Calculations on a neutral vacant titanium site (Va_{Ti}) (11-fold site) in Ti2Al (P6_3/mmc) (36-atom host supercell) with r²SCAN yield a N(E) within ~0.4 eV of EF of 1.020 states/eV per atom. With r²SCAN, we obtain for a tantalum dopant on a vanadium site (Ta_{V}) (9-fold site) in V3Al (P4/mmm) (doped with 8.33% tantalum) a N(E) within ~0.4 eV of EF of 0.776 states/eV per atom. With TM, we obtain for a neutral vacant magnesium site (Va_{Mg}) (site 3 of 4) in Mg7CuO8 (P4/mmm) (32-atom host supercell) (remark: doubtful: a missing or small moment may come from starting with too little spin, or none) a N(E) within ~0.4 eV of EF of 0.205 states/eV per atom. Calculations on Y2Pd6PS7 (Cm) (dopants on nearby sites) with GGA-PBEsol yield a N(E) within ~0.4 eV of EF of 0.258 states/eV per atom. With rev-vdW-DF2, we obtain for W substituting for Ta (next to 3 Mo and 11 Ta) in Ta6Mo (R-3m) (1 in 24) a N(E) within ~0.4 eV of EF of 1.143 states/eV per atom. Calculations on a neutral N interstitial in Ru2PtAl3 (Cmmm) (24-atom cell) with r²SCAN yield a N(E) within ~0.4 eV of EF of 0.146 states/eV per atom. Calculations on TiMo3Se7Te (P1) with GGA-PBEsol yield a N(E) within ~0.4 eV of EF of 0.414 states/eV per atom. With HISS, we obtain for a neutral vacant gallium site (Va_{Ga}) in YCu3Ga2 (Cmmm) (36-atom host supercell) a N(E) within ~0.4 eV of EF of 0.309 states/eV per atom. With LDA, we obtain for NbNiSn (F-43m) a N(E) within ~0.4 eV of EF of 1.183 states/eV per atom. With HSE, we obtain for a neutral vacant carbon site (Va_{C}) (site 3 of 4) in ZrTi5C6 (P4/mmm) (48-atom host supercell) a N(E) within ~0.4 eV of EF of 0.128 states/eV per atom. Calculations on a boron dopant on an oxygen site (B_{O}) (site 1 of 2) in BaNi4O8 (R-3m) (1 out of 16) with GGA-PBEsol yield a N(E) within ~0.4 eV of EF of 0.470 states/eV per atom, a degree of spin polarisation around EF of 19.30 %, a total magnetization of the cell of 8.897 Bohr magnetons and a maximum atom-resolved spin moment of 1.467 Bohr magnetons. Calculations on Ni9Ga2As (P4/mmm) with GGA-PBEsol yield a N(E) within ~0.4 eV of EF of 0.893 states/eV per atom, a degree of spin polarisation around EF of -11.04 % and a maximum atom-resolved spin moment of 0.160 Bohr magnetons.